Calculated properties

| Formula | Symmetry | Theory | Remark | Result |
|---|---|---|---|---|
| InMg | P4/mmm | HSE06 | - | calculated VBM–CBM gap 0.00 eV |
| TaRhGe | F-43m, No. 216 | GW (G0W0@HSE06) | - | calculated VBM–CBM gap 1.45 eV |
| BaAlGaSiSe6 | P1, No. 1 | r²SCAN+D3(BJ)-ATM | doubtful: it includes the strain energy of another functional's geometry | ΔHf -1.13 eV atom⁻¹ |
| Cu7AgO4 | C2/m, No. 12 | r2SCAN | - | volumetric mass density 6.247 g/cm3; average distance from each atom to its closest neighbor 1.874 angstrom; lattice parameter a 14.19 angstrom; cell length b 3.668 angstrom; c-axis length 7.199 angstrom; β (conventional cell) 118.9 degrees |